Simulation summary

Compound  Space group  Theory  Result
Al3ZnLa6  P2_1/m, monoclinic  r²SCAN  C11 69.2 GPa; C12 26.9 GPa; C13 26.8 GPa; C22 60.8 GPa; C23 20.9 GPa; C33 74.7 GPa
Pr8C8Cl5  P2_1/c, monoclinic  r²SCAN  average atomic basin volume of praseodymium from Bader analysis 21.1 Å3; average atomic basin volume of carbon from Bader analysis 15.4 Å3; average atomic basin volume of chlorine from Bader analysis 28.8 Å3
La6SbS4  Cmcm, orthorhombic  r2SCAN+rVV10  average atomic basin volume of lanthanum from Bader analysis 25.4 Å3; average atomic basin volume of antimony from Bader analysis 43.8 Å3; average atomic basin volume of sulfur from Bader analysis 27.8 Å3
Sr2Ni3PtSb4  P-4m2  HSE  calculated band gap 0.00 eV
Sc2AuSn  I4/mmm  r²SCAN  reflectance dip wavelength 610 nm; R at the reflectance dip 35 %
Mn2AsTe  P-6m2, hexagonal  r²SCAN  mean net atomic charge of Mn from Bader analysis 0.94 e; mean net atomic charge of As from Bader analysis -1.03 e; mean net atomic charge of Te from Bader analysis -0.84 e
Zr3Hf6O  Cmc2_1, orthorhombic  r²SCAN  plasma frequency ωp 2.85 eV; root-mean-square Fermi velocity 3.57 ×10⁵ m/s; interconnect figure of merit ρλ 22.4 ×10⁻¹⁶ Ω m²; lowest free-carrier plasma energy 2.04 eV; largest principal plasma frequency 3.88 eV; ρ0λ along the best axis 12.3 ×10⁻¹⁶ Ω m²
PtRhRu  Pmmn, orthorhombic  r²SCAN  nearest-neighbour Ru–Pt distance 2.64 Å; nearest-neighbour Ru–Ru distance 2.64 Å; nearest-neighbour Rh–Rh distance 2.69 Å
Co2(PO4)Cl  C2/c  r2SCAN+U  C11 178 GPa; C12 90.0 GPa; C13 64.0 GPa; C22 158 GPa; C23 80.7 GPa; C33 134 GPa
TiS  P-6m2, hexagonal  r²SCAN  reflectivity at 450 nm 51 %; reflectivity at 550 nm 48 %; reflectivity at 633 nm 48 %; reflectivity at 650 nm 48 %
Pu3TeCl7  P3m1, trigonal  r2SCAN+rVV10 shifted to the HSE06 gap  ordinary refractive index at 589 nm 2.03; nc(589 nm) 1.82
HfPu2Cs2Se6  C2/m, monoclinic  r2SCAN+rVV10 shifted to the HSE06 gap  n∞ 2.29; electronic dielectric constant 5.23; n at 589 nm 2.48; long-wavelength refractive-index anisotropy 0.269; birefringence at a wavelength of 589 nm 0.453; direct absorption edge (α = 1 μm⁻¹) 2.41 eV
Zn2CuBa2  C2/m, monoclinic  r²SCAN  interband contribution to ε2 at 0.5 eV 79; interband contribution to ε2 at 0.75 eV 53; interband contribution to ε2 at 1 eV 39; interband contribution to ε2 at 1.25 eV 27; interband contribution to ε2 at 1.5 eV 19; interband contribution to ε2 at 2 eV 8.9
Ag3PtY4  Pmm2, orthorhombic  r²SCAN  V/N 24.0 A^3/atom
NiCuZn  C2/c  r²SCAN  worst-axis ρ0λ 10.9 ×10⁻¹⁶ Ω m²
Al8MgSr3  R3m, rhombohedral  r²SCAN  ΔHf -0.19 eV/atom
Sr2Ru2Ge2C  C2/m  r²SCAN  interband contribution to ε2 at 3 eV 10; interband contribution to ε2 at 5 eV 5.9
In3Au2Ca3  P-62m, hexagonal  r²SCAN  average atomic basin volume of calcium from Bader analysis 14.1 Å3; average atomic basin volume of gold from Bader analysis 32.0 Å3; average atomic basin volume of indium from Bader analysis 32.2 Å3
Pd12MgLa3  P4/mmm, tetragonal  r²SCAN  reflectivity at 450 nm 49 %; reflectivity at 550 nm 48 %; reflectivity at 633 nm 45 %; reflectivity at 650 nm 45 %
Sc3CSbN  P-3m1, trigonal  r²SCAN  V/N 15.8 A^3/atom
AlIn2Pt2PdTi3  Amm2, orthorhombic  r²SCAN  plasma frequency ωp 2.51 eV; root-mean-square Fermi velocity 4.54 ×10⁵ m/s; interconnect figure of merit ρλ 37.2 ×10⁻¹⁶ Ω m²; lowest free-carrier plasma energy 0.32 eV; largest principal plasma frequency 4.30 eV; ρ0λ along the best axis 12.8 ×10⁻¹⁶ Ω m²
InSrSe2  P4/mmm, tetragonal  r2SCAN+rVV10  V/N 27.9 A^3/atom
MgGa2Al2  C2/c  r²SCAN  σ_abs/V for a small spherical nanoparticle in water at λ = 400–700 nm 3.5 μm²/μm³; σ_abs/V for a small spherical nanoparticle in water at λ = 700–1350 nm 0.98 μm²/μm³
Ti2Fe5Li5O12  C2, monoclinic  r2SCAN+U  ΔHf -2.22 eV/atom